Computed values

Within RPBE, hydrogen at the asymmetric Σ9 (111)/($\bar{1}$$\bar{1}$5)[1$\bar{1}$0] tilt boundary in face-centered cubic copper (one segregated atom for every 1.00 nm² of boundary) (remark: the same calculation in r2SCAN missed its lab check) is found to have a segregation energy from an interstitial site in bulk Cu (negative if bound) (most stable site) of -0.08 eV.
C at the coincidence interface of Cu(111) with N-terminated WC-type TaN(0001) (one solute atom per 0.66 nm², matched at 4:3 surface cells, rotated by 30°, TaN strained by -0.6% and -0.6%) was studied in RPBE (remark: not checked against measurements; an idealized interface, with no sites tried inside the TaN), where its segregation energy from an interstitial site in bulk Cu (negative if bound) (most stable site) equals -0.32 eV.
Within r²SCAN, C at the Cu(111)/TiN(111) coincidence interface with N-terminated TiN (lowest-energy interstitial site, 1 solute per 0.66 nm², 4:3 surface-cell coincidence, twist 30°, TiN strain -2.4% and -2.4%) (remark: not checked against measurements; an idealized interface, with no sites tried inside the TiN) is found to have a segregation energy from an interstitial site in bulk Cu (negative if bound) of -0.02 eV.